r2SCAN predicts that tetragonal Ba₂MgAu₄In₃ in P4̄m2 has a computed SOC-corrected band gap of 0.00 eV.
r2SCAN predicts that orthorhombic Pt₂MnGe in Cmcm has a computed SOC-corrected band gap of 0.00 eV.
HSE06 gives AuSn2Se4 in Cc a computed SOC-corrected band gap of 0.00 eV.
HSE06 predicts that monoclinic AuAs₂ in C2/c has a computed SOC-corrected band gap of 0.00 eV.
r2SCAN gives monoclinic K₆CdPb₈ in C2/m a computed SOC-corrected band gap of 0.00 eV.
r2SCAN+rVV10 gives V2CTe2 in P-3m1 a computed SOC-corrected band gap of 0.00 eV.
r2SCAN predicts that tetragonal ScHfPt₆ in P4/mmm has a computed SOC-corrected band gap of 0.00 eV.
r2SCAN predicts that monoclinic Hf₃Zr₂Pt₂ in C2/m has a computed SOC-corrected band gap of 0.00 eV.
HSE06 gives monoclinic SrNiPdBi₂ in P2₁/m a computed SOC-corrected band gap of 0.00 eV.
r2SCAN predicts that Hf3Pd12In in P4/mmm has a computed SOC-corrected band gap of 0.00 eV.
HSE06 gives orthorhombic SrLa₄Al₄TiO₁₅ in Cmmm a computed SOC-corrected band gap of 4.22 eV.
r2SCAN predicts that Sr2Pt2Ga in Immm has a computed SOC-corrected band gap of 0.00 eV.
r2SCAN gives tetragonal Ca₂Ni₄Sb₃As in P4̄m2 a computed SOC-corrected band gap of 0.00 eV.
r2SCAN predicts that monoclinic Na₂AmS₃ in C2/m has a computed SOC-corrected band gap of 0.00 eV.
r2SCAN gives rhombohedral BaCa₂MgAu₄ in R3̄m a computed SOC-corrected band gap of 0.00 eV.
r2SCAN gives monoclinic CaEu₂UO₆ in P2₁/c a computed SOC-corrected band gap of 0.00 eV.
HSE06 gives monoclinic K₂AgPbF₆ in P2₁/c a computed SOC-corrected band gap of 0.00 eV.
r2SCAN predicts that tetragonal BaIrAgGa₂ in P4/mmm has a computed SOC-corrected band gap of 0.00 eV.
HSE06 gives orthorhombic Li₂PtH₂ in Immm a computed SOC-corrected band gap of 0.00 eV.
HSE06 gives monoclinic BiSb₅ in Cc a computed SOC-corrected band gap of 0.00 eV.
HSE06 gives Bi2CuZrS5 in Cmc21 a computed SOC-corrected band gap of 0.00 eV.
r2SCAN predicts that tetragonal Ta₂Ru₅SiB₂ in P4/mbm has a computed SOC-corrected band gap of 0.00 eV.
r2SCAN predicts that trigonal GdScAu₂Ge₂ in P3m1 has a computed SOC-corrected band gap of 0.00 eV.
r2SCAN gives tetragonal U₂RuGa₈ in P4/mmm a computed SOC-corrected band gap of 0.00 eV.